With rev-vdW-DF2, we obtain for the reaction MoH* → Mo* + H* on Mo/Si-terminated tetragonal MoSi2(110) a Mo-H distance in the transition state (breaking bond) of 3.07 Å, a magnitude of the transition state's imaginary frequency (rigid slab) of 175 cm-1, a net Bader charge on the adsorbate in the transition state of -0.49 e and a zero-point correction to the forward barrier of -0.04 eV.